Calculations on Tc on Al's site in wurtzite AlN (P63mc) (charge +2, spin 1, about C3v symmetry, nucleus: Al with 4 N at 1.86 to 1.97 Å, 3.07 Å from the atom with the most spin, mean of 3 alike) with PBEsol on HSE06 geometries (remark: the isotropic part lacks core polarization) yield an isotropic hyperfine parameter a for ²⁷Al of 14.0 MHz and a ²⁷Al anisotropic hyperfine constant b (A∥ = a + 2b) of 1.59 MHz.